First-principles data

DFT-r2SCAN gives MgZn3S4 (space group I4/mmm) a mass density of 4.36 g/cm³, a ΔE vs. competing phases of 241 meV atom⁻¹ and a cohesion energy of 3.16 eV atom⁻¹.
DFT-r2SCAN predicts that Pd5CoTe4 (space group I222, #23) has a mass density of 9.50 g/cm³, a ΔE vs. competing phases of 66 meV atom⁻¹, a cohesion energy of 3.71 eV atom⁻¹ and a D(E_F) of 0.44 per eV per atom.
DFT-r2SCAN predicts that ScMgN (space group P42/mmc, #131) has a mass density of 3.06 g/cm³, a ΔE vs. competing phases of 272 meV atom⁻¹, a cohesion energy of 4.69 eV atom⁻¹ and a D(E_F) of 0.12 per eV per atom.
r2SCAN+rVV10 predicts that AuScS2 (space group R-3m) has a mass density of 5.69 g/cm³ and a cohesion energy of 4.91 eV atom⁻¹.
DFT-r2SCAN gives MgAg2 (space group Cmcm) (no spin) a mass density of 7.54 g/cm³, a cohesion energy of 2.63 eV atom⁻¹ and a D(E_F) of 0.248 per eV per atom.
DFT-r2SCAN predicts that Ag3AlGe2 (space group Pmma) has a mass density of 7.31 g/cm³ and a D(E_F) of 0.20 per eV per atom.
r2SCAN+U gives PdCu2O3 (space group C2/c, #15) a mass density of 6.86 g/cm³ and a ΔE vs. competing phases of 2 meV atom⁻¹.
DFT-r2SCAN gives ZnCo3C (space group Pm-3m, #221) a mass density of 8.20 g/cm³, a cohesion energy of 4.55 eV atom⁻¹ and a D(E_F) of 0.376 per eV per atom.
DFT-r2SCAN gives SrLa2NiTe5 (space group Cm) a mass density of 5.90 g/cm³, a ΔE vs. competing phases of 107 meV atom⁻¹ and a cohesion energy of 4.29 eV atom⁻¹.
r2SCAN+U predicts that CoFeVO5 (space group Cmc21) has a mass density of 3.99 g/cm³ and a ΔE vs. competing phases of 38 meV atom⁻¹.
DFT-r2SCAN predicts that GaAuTi2 (space group I4/mmm, #139) has a mass density of 9.24 g/cm³, a ΔE vs. competing phases of -13 meV atom⁻¹, a cohesion energy of 4.42 eV atom⁻¹ and a D(E_F) of 0.53 per eV per atom.
DFT-r2SCAN gives CuYLa2O5 (space group Cm, #8) a mass density of 5.71 g/cm³, a ΔE vs. competing phases of 61 meV atom⁻¹ and a cohesion energy of 6.50 eV atom⁻¹.
DFT-r2SCAN gives AlMnNa2H6 (space group Fm-3m, #225) a mass density of 2.64 g/cm³ and a cohesion energy of 2.34 eV atom⁻¹.
DFT-r2SCAN gives GaFeMg (space group Pmma, #51) a mass density of 5.35 g/cm³, a ΔE vs. competing phases of 41 meV atom⁻¹, a cohesion energy of 3.18 eV atom⁻¹ and a D(E_F) of 0.36 per eV per atom.
r2SCAN+rVV10 predicts that SrFe2O3(OH)2·9H2O (space group P-1, #2) has a mass density of 2.35 g/cm³, a ΔE vs. competing phases of 46 meV atom⁻¹ and a cohesion energy of 3.92 eV atom⁻¹.
r2SCAN+U gives Sc3MoO6 (space group R-3) a mass density of 4.50 g/cm³ and a ΔE vs. competing phases of 18 meV atom⁻¹.
r2SCAN+U gives NiB2O4 (space group C2/c, #15) a mass density of 4.16 g/cm³ and a ΔE vs. competing phases of 109 meV atom⁻¹.
DFT-r2SCAN predicts that ZrCu3O4 (space group P1, #1) has a mass density of 6.17 g/cm³, a ΔE vs. competing phases of 75 meV atom⁻¹, a cohesion energy of 5.31 eV atom⁻¹ and a D(E_F) of 0.07 per eV per atom.
r2SCAN+rVV10 predicts that MoCoSe4 (space group P-3m1, #164) has a mass density of 6.54 g/cm³, a cohesion energy of 4.13 eV atom⁻¹ and a D(E_F) of 0.319 per eV per atom.
DFT-r2SCAN gives RuMoHf (space group Pnma, #62) a mass density of 11.72 g/cm³, a ΔE vs. competing phases of 438 meV atom⁻¹, a cohesion energy of 6.23 eV atom⁻¹ and a D(E_F) of 0.81 per eV per atom.
DFT-r2SCAN predicts that Mg3Ru2In5 (space group I4132) has a mass density of 5.98 g/cm³, a ΔE vs. competing phases of 34 meV atom⁻¹, a cohesion energy of 3.13 eV atom⁻¹ and a D(E_F) of 0.56 per eV per atom.
DFT-r2SCAN gives antiperovskite Rb3AuO (space group Pm-3m) a mass density of 4.66 g/cm³, a ΔE vs. competing phases of 20 meV atom⁻¹ and a cohesion energy of 2.45 eV atom⁻¹.
DFT-r2SCAN predicts that Zr5B4 (space group Pnma, #62) has a mass density of 6.22 g/cm³, a ΔE vs. competing phases of 156 meV atom⁻¹, a cohesion energy of 6.47 eV atom⁻¹ and a D(E_F) of 0.70 per eV per atom.
r2SCAN+rVV10 predicts that InBS3 (space group P21/c, #14) has a mass density of 3.47 g/cm³, a ΔE vs. competing phases of 66 meV atom⁻¹ and a cohesion energy of 4.20 eV atom⁻¹.